SrCr2SnO6 (space group R3) by r2SCAN+U and HSE06 => elastic stiffness constant C15 7.7 GPa
ScSnTaO6 (space group P42nm) by r2SCAN meta-GGA => elastic stiffness constant C11 269 GPa, elastic stiffness constant C12 183 GPa, elastic stiffness constant C13 146 GPa, elastic stiffness constant C33 442 GPa, elastic stiffness constant C44 99.6 GPa, elastic stiffness constant C66 207 GPa
AgInAl4Te8 (space group C2) by r2SCAN+rVV10 and r2SCAN => elastic stiffness constant C11 58.3 GPa, elastic stiffness constant C12 28.0 GPa, elastic stiffness constant C13 12.6 GPa, elastic stiffness constant C22 48.7 GPa, elastic stiffness constant C23 27.8 GPa, elastic stiffness constant C33 58.1 GPa
SrHfSi3O9 (space group P-6c2) by r2SCAN meta-GGA => elastic stiffness constant C11 175 GPa, elastic stiffness constant C12 66.3 GPa, elastic stiffness constant C13 85.1 GPa, elastic stiffness constant C33 214 GPa, elastic stiffness constant C44 54.1 GPa
Ag3NbSe4 (space group P-43m) by r2SCAN+rVV10 and r2SCAN => elastic stiffness constant C11 51.7 GPa, elastic stiffness constant C12 11.0 GPa, elastic stiffness constant C44 6.1 GPa
Na3POS3 (space group Cmc21) by r2SCAN meta-GGA => elastic stiffness constant C44 12.5 GPa, elastic stiffness constant C55 16.3 GPa, elastic stiffness constant C66 8.6 GPa
AgScP2O7 (space group C2) by r2SCAN meta-GGA => elastic stiffness constant C46 18.3 GPa
Sr2ScInS5 (space group Cmc21) by r2SCAN meta-GGA => elastic stiffness constant C44 29.2 GPa, elastic stiffness constant C55 29.7 GPa, elastic stiffness constant C66 30.8 GPa
ZnO (space group R3m) by r2SCAN meta-GGA => elastic stiffness constant C11 213 GPa, elastic stiffness constant C12 129 GPa, elastic stiffness constant C13 110 GPa, elastic stiffness constant C33 231 GPa, elastic stiffness constant C44 36.3 GPa, elastic stiffness constant C14 -11.6 GPa
Zn2TiON2 (space group Cmc21) by r2SCAN meta-GGA => elastic stiffness constant C44 45.3 GPa, elastic stiffness constant C55 46.2 GPa, elastic stiffness constant C66 48.1 GPa
RbLiCrO4 (space group P31c) by r2SCAN meta-GGA => elastic stiffness constant C11 44.4 GPa, elastic stiffness constant C12 25.1 GPa, elastic stiffness constant C13 22.8 GPa, elastic stiffness constant C33 68.0 GPa, elastic stiffness constant C44 20.9 GPa, elastic stiffness constant C15 3.6 GPa
Sr2LaF7 (space group P3m1) by r2SCAN meta-GGA => elastic stiffness constant C11 141 GPa, elastic stiffness constant C12 97.6 GPa, elastic stiffness constant C13 49.2 GPa, elastic stiffness constant C33 133 GPa, elastic stiffness constant C44 35.9 GPa, elastic stiffness constant C14 -9.2 GPa
ordered AgTe0.5Se0.5S (space group Cc) by r2SCAN+rVV10 and r2SCAN => elastic stiffness constant C11 51.5 GPa, elastic stiffness constant C12 31.1 GPa, elastic stiffness constant C13 14.9 GPa, elastic stiffness constant C22 69.2 GPa, elastic stiffness constant C23 22.7 GPa, elastic stiffness constant C33 33.1 GPa
InCrSbO6 (space group P42nm) by r2SCAN+U and HSE06 => elastic stiffness constant C11 276 GPa, elastic stiffness constant C12 186 GPa, elastic stiffness constant C13 152 GPa, elastic stiffness constant C33 419 GPa, elastic stiffness constant C44 57.5 GPa, elastic stiffness constant C66 202 GPa
YNbRh2Sb2 (space group Pmn21) by r2SCAN meta-GGA => elastic stiffness constant C44 59.3 GPa, elastic stiffness constant C55 62.3 GPa, elastic stiffness constant C66 58.1 GPa
ZnIn2Te2Se2 (space group C2) by r2SCAN+rVV10 and r2SCAN => elastic stiffness constant C46 0.2 GPa